Computed values

PbK2Si3O9 (No. 176)
functional: r2SCAN meta-GGA
shear modulus: 36 GPa
Young's modulus: 92 GPa

TaNiBe (P4/nmm)
functional: r2SCAN meta-GGA
shear modulus: 83 GPa
Young's modulus: 218 GPa

PtTa2C2 (No. 139)
functional: DFT (PBEsol)
shear modulus: 160 GPa
Young's modulus: 407 GPa

NaAlSi (P4/nmm)
functional: r2SCAN meta-GGA
shear modulus: 28 GPa
Young's modulus: 68 GPa

B4As4S7 (No. 2)
functional: r²SCAN+rVV10
shear modulus: 19 GPa
Young's modulus: 47 GPa

YO (P4/nmm)
functional: r²SCAN+rVV10
shear modulus: 30 GPa
Young's modulus: 77 GPa

Ta9S (Amm2)
functional: r²SCAN+D4
shear modulus: 76 GPa
Young's modulus: 202 GPa

AuLuO2 (No. 194)
functional: r2SCAN meta-GGA
shear modulus: 32 GPa
Young's modulus: 88 GPa

Rb2MgSb4O12 (R-3)
functional: r²SCAN+rVV10
shear modulus: 50 GPa
Young's modulus: 128 GPa

Pd5Cs9C5 (No. 148)
functional: r2SCAN meta-GGA
shear modulus: 9 GPa
Young's modulus: 24 GPa

SnZnLiSbO6 (No. 34)
functional: r²SCAN+rVV10
shear modulus: 68 GPa
Young's modulus: 177 GPa

Co10Sb3 (No. 194)
functional: r2SCAN meta-GGA
shear modulus: 29 GPa
Young's modulus: 80 GPa

WZr15O9N16 (No. 146)
functional: r2SCAN meta-GGA
shear modulus: 97 GPa
Young's modulus: 250 GPa

NiFeP (No. 62)
functional: r2SCAN meta-GGA
shear modulus: 78 GPa
Young's modulus: 202 GPa

Ga3Si4S3 (No. 156)
functional: r²SCAN+rVV10
shear modulus: 29 GPa
Young's modulus: 72 GPa

WTaGe (No. 189)
functional: r2SCAN meta-GGA
shear modulus: 113 GPa
Young's modulus: 294 GPa